Compound & Case & Method & Remark & Result \\
\hline
interstitial H near the interface of pseudomorphic Si on Si0.75Ge0.25(001) & 6.8 Å into the Si from interface 1, bonded to 2 Si at charge +1, bonded to 1 Si at charge -1 & HSE & one site in one model; a metastable level; this method missed its lab check; includes rebonding & vertical trap level above E$_V$ of Si$_{0.75}$Ge$_{0.25}$, charge state -1 → 0 0.11 eV; energy gained by relaxing the defect in charge state 0 from the geometry of charge state -1 0.35 eV; ΔQ (0/-1) 5.7 amu^½ Å \\
V_O near the SiO$_2$/Si$_{0.75}$Ge$_{0.25}$(001) interface, Si$_{0.75}$Ge$_{0.25}$ strained to Si & distance to interface 1 = 0.4 Å, in a-SiO$_2$, Si coordination number 2 & HSE & one site in one model; one charge is only metastable; this method missed its lab check; includes rebonding & vertical trap level above E$_V$ of Si$_{0.75}$Ge$_{0.25}$, charge state +1 → 0 0.92 eV; energy gained by relaxing the defect in charge state 0 from the geometry of charge state +1 3.69 eV; ΔQ (+1/0) 18.6 amu^½ Å \\